Computed values

compound	space group	system	functional	remark	change in work of separation per Ge solute atom vs. the undoped crystal, without surface relaxation [eV]	theoretical cohesive strength for rigid-block separation [GPa]	peak traction change Δσ_max/σ_max,0 relative to the pure crystal [%]
cobalt disilicide	#225	brittle cleavage along a (111) sheet of Ge solutes occupying Si lattice sites, CaF2-type structure, Ge areal density 2.05 nm⁻² or 1 per 4 in-plane primitive cells, neutral supercell, cut between layers spaced 1.53 Å, Si outermost on both faces	DFT-r2SCAN	not checked against measurements	-0.75	28.6	-6.9